DFT results

amorphous InGaZnO4, Ga atom (neighbours O at 1.85, 1.85 and 1.88 Å; nearest metal Ga at 2.78 Å; 1.86 Å from the defect) with the most spin in its sphere at an O vacancy holding one H (charge 0; as H on metal; the missing O was bonded to 1 Ga and 2 Zn; nearest metals Zn at 1.8 Å, Ga at 1.9 Å, Zn at 2.0 Å, Zn at 2.7 Å and Zn at 3.3 Å) by r²SCAN (remark: a learned potential made the glass; it may ionize in a larger cell; this form is never the stable one in HSE06) → spin-up minus spin-down s-electron count in the atomic PAW sphere 0.126 electrons, p component of the local spin magnetization in the PAW sphere 0.121 electrons, d spin density integrated over the atom's PAW sphere 0.004 electrons